DFT results

Crystal; Case; Theory; Remark; Result
amorphous Al2O3 bearing 7.2 OH groups per square nanometer; "surface O atom (bonded to 2 Al, and to N of the adsorbate; 2.4 Å below the adsorbate-free surface's top heavy atom) beside intact adsorbed NH, surface concentration Γ = 0.90 nm⁻²"; r²SCAN+rVV10; "one small patch, and a learned potential made the glass; the surface is metastable, as it has a lower form; at best metastable, as a reacted form is lower; a bond of the surface opens"; "shortest O–Al bond 1.82 Å; length of the longest oxygen–aluminum bond 1.92 Å; O(surface)-N(adsorbate) bond distance 1.50 Å"
bare RuAl(110); "O atom (bonded to 2 Al and 2 Ru of the surface; one of 2 alike) of reacted O2 (split into 2 × O (on Al and Ru)), coverage 1.00 per nm²"; r²SCAN+rVV10; other products may be lower; "shortest O–Al_surf bond distance 1.80 Å; max. O-Al bond length (adsorbate-substrate) 1.81 Å; shortest O–Ru_surf bond distance 2.35 Å; max. O-Ru bond length (adsorbate-substrate) 2.37 Å; z coordinate relative to the highest non-hydrogen atom of the slab without adsorbate 1.1 Å"